Calculated properties

| compound | space group | method | result |
|---|---|---|---|
| Gd2GeCl2 | P-3m1 | r2SCAN+rVV10 | mean Bader atomic volume of gadolinium 18.3 Å³; mean Bader atomic volume of germanium 32.9 Å³; mean Bader atomic volume of chlorine 31.9 Å³ |
| Ge1 Pd3 Se1 | Pmc2₁ | r2SCAN meta-GGA | palladium 4d density of states at the Fermi energy per eV per palladium atom 0.36; germanium 4s density of states at the Fermi energy per eV per germanium atom 0.079; germanium 4p density of states at the Fermi energy per eV per germanium atom 0.49; selenium 4p density of states at the Fermi energy per eV per selenium atom 0.63 |
| Cd1 Cu1 F5 | P1̄ | r2SCAN meta-GGA | formation energy -2.0 eV/atom |
| Ag2 O7 Ru2 | C2/m | r2SCAN meta-GGA | max. atomic-sphere spin moment m_s 0.57 μB |
| Li2 O4 Sn1 Yb1 | Imm2 | r2SCAN meta-GGA | density of states at the Fermi energy including spin-orbit interaction 0.57 per eV per atom |
| Fe2 Na3 Se4 | Pnma | r2SCAN meta-GGA | Fe 3d orbital occupancy per atom 6.3; Fe 3d-band center vs. VBM (occupied states) -3.29 eV; Se 4p orbital occupancy per atom 5.0; Se 4p-band center vs. VBM (occupied states) -2.23 eV |
| CsMn3O6 | C2 | r2SCAN+U | max. atomic-sphere spin moment m_s 3.36 μB |
| C2 In1 Nb4 Si1 | P6̄m2 | r2SCAN meta-GGA | Nb 4d orbital occupancy per atom 4.1; centroid of the occupied Nb 4d PDOS (E_F = 0) -3.22 eV; In 5s orbital occupancy per atom 1.1; centroid of the occupied In 5s PDOS (E_F = 0) -5.97 eV; In 5p orbital occupancy per atom 2.1; centroid of the occupied In 5p PDOS (E_F = 0) -3.21 eV |